Calculated properties

Na2Cu2CrTe4(010) surface in C2/m, 5.9 Å thick film; HSE06; net magnetic moment μ 0.37 μB/atom
MnCo5(110) surface in P4/mmm, 10.3 Å thick film; r²SCAN (remark: doubtful); net magnetic moment μ 2.08 μB/atom
Fe8Al2Si in C2/m, (100) surface, 10.0 Å film; r²SCAN; net magnetic moment μ 1.76 μB/atom
TiVCoAl in F-43m; r²SCAN; net magnetic moment μ 0.75 μB/atom
LaSb (lanthanum antimonide), (110)-oriented film, around 15 angstroms thick, outermost lanthanum swapped out for gadolinium; PBEsol; net magnetic moment μ 1.48 μB/atom
CoPt2(110) surface in I4/mmm, 9.6 Å thick film; PBEsol; net magnetic moment μ 0.88 μB/atom
Ta7Fe6(10-11) surface in R-3m, 12.5 Å thick film; PBEsol; net magnetic moment μ 0.59 μB/atom
Cs2KMoBr4Cl2 in I4/mmm; optPBE-vdW; net magnetic moment μ 0.30 μB/atom
ordered Ba0.5Sr0.5RuIrO6 in C2; PBEsol; net magnetic moment μ 0.11 μB/atom
L10 CoNi(110) surface in P4/mmm, 6.9 Å thick film; rMGGAC (remark: doubtful: the run may have ended in a false, metastable or unconverged electronic or spin state); net magnetic moment μ 1.35 μB/atom
MnCuGa(11-20) surface in P-6m2, 8.1 Å thick film; AM05; net magnetic moment μ 1.05 μB/atom
HfMoWO9 in P4mm; PBEsol (remark: doubtful: two programs disagree under PBEsol); net magnetic moment μ 0.16 μB/atom
RhPd4Ni4, (100)-oriented film, about 8 Å thick, orientation given in the ordered crystal's axes, with gold in place of the outermost nickel; BEEF-vdW; net magnetic moment μ 0.43 μB/atom
Sr2CoOsO6(100) surface in I4/m, 11.0 Å thick film; r²SCAN (remark: doubtful); net magnetic moment μ 0.39 μB/atom
LiPrO2(010) surface in P2_1/c, 6.0 Å thick film; PBEsol; net magnetic moment μ 0.50 μB/atom
Zr3O2, (10-11)-oriented film, around 12 angstroms thick, outermost zirconium swapped out for titanium; HSE03; net magnetic moment μ 0.08 μB/atom